rhombohedral Zn4TeSe2S (No. 160), temperature: 300 | r2SCAN meta-GGA | LTC in the direction of easiest heat flow at 300 K from the phonon Boltzmann equation at the r2SCAN level 10.72 W m⁻¹ K⁻¹ | r2SCAN-BTE orientationally averaged lattice thermal conductivity at 300 K in the isotopically pure limit 10.43 W m⁻¹ K⁻¹ | four-phonon scattering fraction for heat-carrying modes at 300 K from the Boltzmann transport equation with r2SCAN 14.2 % | r2SCAN BTE mean free path Λ50 at 50% thermal conductivity accumulation at 300 K 126.6 nm | r2SCAN phonon thermal conductivity in the a direction at 300 K from Boltzmann transport theory 10.72 W m⁻¹ K⁻¹ | κph(300 K) parallel to b from the Peierls–Boltzmann equation at the r²SCAN level 10.72 W m⁻¹ K⁻¹
orthorhombic HgCd2Se2S (No. 36) | r2SCAN+rVV10 | LTC in the direction of easiest heat flow at 300 K from the phonon Boltzmann equation at the r2SCAN level 1.08 W m⁻¹ K⁻¹
Sc2SnTe4 (C2/m) | r2SCAN meta-GGA | LTC in the direction of easiest heat flow at 300 K from the phonon Boltzmann equation at the r2SCAN level 1.40 W m⁻¹ K⁻¹
Al4C2SeS (I-4) | r2SCAN meta-GGA | LTC in the direction of easiest heat flow at 300 K from the phonon Boltzmann equation at the r2SCAN level 34.97 W m⁻¹ K⁻¹
orthorhombic Os2Ge3 (No. 60) | r2SCAN meta-GGA | LTC in the direction of easiest heat flow at 300 K from the phonon Boltzmann equation at the r2SCAN level 4.66 W m⁻¹ K⁻¹
tetragonal Ag2MgGeTe4 (No. 82), temperature: 300 | r2SCAN+rVV10 | LTC in the direction of easiest heat flow at 300 K from the phonon Boltzmann equation at the r2SCAN level 0.92 W m⁻¹ K⁻¹ | r2SCAN-BTE orientationally averaged lattice thermal conductivity at 300 K in the isotopically pure limit 0.89 W m⁻¹ K⁻¹ | four-phonon scattering fraction for heat-carrying modes at 300 K from the Boltzmann transport equation with r2SCAN 27.6 % | r2SCAN BTE mean free path Λ50 at 50% thermal conductivity accumulation at 300 K 34.4 nm | r2SCAN phonon thermal conductivity in the a direction at 300 K from Boltzmann transport theory 0.92 W m⁻¹ K⁻¹ | κph(300 K) parallel to b from the Peierls–Boltzmann equation at the r²SCAN level 0.92 W m⁻¹ K⁻¹
eitelite Na2Mg(CO3)2 | r2SCAN meta-GGA | LTC in the direction of easiest heat flow at 300 K from the phonon Boltzmann equation at the r2SCAN level 3.51 W m⁻¹ K⁻¹
orthorhombic La3GaSe6 (No. 36) | r2SCAN+rVV10 | LTC in the direction of easiest heat flow at 300 K from the phonon Boltzmann equation at the r2SCAN level 2.35 W m⁻¹ K⁻¹
2H-SnS2 (P-3m1) | r2SCAN+rVV10 | LTC in the direction of easiest heat flow at 300 K from the phonon Boltzmann equation at the r2SCAN level 16.19 W m⁻¹ K⁻¹
zinc-blende GaAs (F-43m) | r2SCAN meta-GGA | LTC in the direction of easiest heat flow at 300 K from the phonon Boltzmann equation at the r2SCAN level 44.31 W m⁻¹ K⁻¹ | increase in κL from natural abundance to isotopically pure at 300 K in r2SCAN 2.3 %
CsPrCdTe3 (Cmcm) | r2SCAN+rVV10 | LTC in the direction of easiest heat flow at 300 K from the phonon Boltzmann equation at the r2SCAN level 1.37 W m⁻¹ K⁻¹
wolframite-type ScTaO4 (No. 13) | r2SCAN meta-GGA | LTC in the direction of easiest heat flow at 300 K from the phonon Boltzmann equation at the r2SCAN level 11.90 W m⁻¹ K⁻¹
wurtzite-derived MgGeN2 | r2SCAN+rVV10 | LTC in the direction of easiest heat flow at 300 K from the phonon Boltzmann equation at the r2SCAN level 68.73 W m⁻¹ K⁻¹
rhombohedral CaHf(BO3)2 (No. 148) | r2SCAN meta-GGA | LTC in the direction of easiest heat flow at 300 K from the phonon Boltzmann equation at the r2SCAN level 7.74 W m⁻¹ K⁻¹
cubic ordered Mg0.25Zn0.75Se (No. 215) | r2SCAN meta-GGA | LTC in the direction of easiest heat flow at 300 K from the phonon Boltzmann equation at the r2SCAN level 13.22 W m⁻¹ K⁻¹ | increase in κL from natural abundance to isotopically pure at 300 K in r2SCAN 5.4 %
orthorhombic Cu2TiO3 (No. 36) | r2SCAN meta-GGA | LTC in the direction of easiest heat flow at 300 K from the phonon Boltzmann equation at the r2SCAN level 2.26 W m⁻¹ K⁻¹